HfTi2Pt4Sb4 (#40) was studied in GGA-PBEsol (remark: doubtful: it relaxed to a cell whose proportions differ from the given one's by over 8%), where its hole mass (harmonic mean over directions) equals 0.488 m_e and its energy relative to the I-42m order equals -2.877 meV/atom. CaMgYTaO6 (#216) was studied in HSE, where its formation energy equals -3.03 eV per atom.